Simulation summary

trigonal Cr2S3 by r2SCAN → Δa/a (%) per 1% ΔV/V 0.30, axial strain εc (%) at a volume strain of 1% 0.40
alpha-Cu(NO3)2 by r2SCAN → Δa/a (%) per 1% ΔV/V 0.24, percent change in lattice parameter b per 1% change in volume 0.24, axial strain εc (%) at a volume strain of 1% 0.52